trigonal C1 Ge1 Si6 (#156), on the lattice of SnSi6C; GFN1-xTB (tight binding); wavenumber of the lowest-lying optical phonon at the Brillouin zone centre (negative if imaginary) 59.24 cm^-1
cubic zinc(II) oxide (#216), -2.4% uniaxial strain along [110], other dimensions held; CHGNet 0.3.0 (machine-learned potential); wavenumber of the lowest-lying optical phonon at the Brillouin zone centre (negative if imaginary) 344.3 cm^-1
NbTi5C6 (P-3m1); r2SCAN meta-GGA; wavenumber of the lowest-lying optical phonon at the Brillouin zone centre (negative if imaginary) 107.3 cm^-1
Rh3Cu6InSn2 (C2/m), +1.5% shear strain between [010] and [100]; r2SCAN meta-GGA; wavenumber of the lowest-lying optical phonon at the Brillouin zone centre (negative if imaginary) 72.34 cm^-1
orthorhombic C5 Si4 Sn1 (#44); DFT (PBEsol); wavenumber of the lowest-lying optical phonon at the Brillouin zone centre (negative if imaginary) 150.5 cm^-1
cubic Ir1 Sn1 V1 (#216); DFT (PBEsol); wavenumber of the lowest-lying optical phonon at the Brillouin zone centre (negative if imaginary) 196.7 cm^-1; birefringence (n$_{e}$ − n$_{o}$) 0.000
rhombohedral Al1 B1 Ga4 N6 (#146), at 6 GPa; PET-OMAD-S (machine-learned potential); wavenumber of the lowest-lying optical phonon at the Brillouin zone centre (negative if imaginary) 156.7 cm^-1
trigonal Ba2 O3 Sr1 (#164); rigid-ion Morse (force field); wavenumber of the lowest-lying optical phonon at the Brillouin zone centre (negative if imaginary) 80.54 cm^-1
monoclinic Sc2 Se4 Sn1 (#12); PET-OMAD-S (machine-learned potential); wavenumber of the lowest-lying optical phonon at the Brillouin zone centre (negative if imaginary) 57.75 cm^-1
spinel cadmium indium oxide, +1% uniaxial strain along [001]; HSE06 hybrid DFT; wavenumber of the lowest-lying optical phonon at the Brillouin zone centre (negative if imaginary) 89.35 cm^-1
rhombohedral Cu2 Ni3 Sn2 (#166); DFT (PBEsol); wavenumber of the lowest-lying optical phonon at the Brillouin zone centre (negative if imaginary) 47.54 cm^-1
tetragonal Hg5 S4 Te1 (#82); Stillinger-Weber (force field); wavenumber of the lowest-lying optical phonon at the Brillouin zone centre (negative if imaginary) 64.16 cm^-1
monoclinic Lu1 S4 Ta1 (#15), +0.5% uniaxial strain along [001]; HSE12+SOC; wavenumber of the lowest-lying optical phonon at the Brillouin zone centre (negative if imaginary) 70.48 cm^-1
tetragonal barium plumbate, -2% biaxial strain in the (100) plane; r2SCAN meta-GGA; wavenumber of the lowest-lying optical phonon at the Brillouin zone centre (negative if imaginary) -88.38 cm^-1
monoclinic Ba1 F5 La1 (#15); r2SCAN meta-GGA; wavenumber of the lowest-lying optical phonon at the Brillouin zone centre (negative if imaginary) 24.18 cm^-1
In3P2As (Imm2); DFT (PBEsol); wavenumber of the lowest-lying optical phonon at the Brillouin zone centre (negative if imaginary) 55.59 cm^-1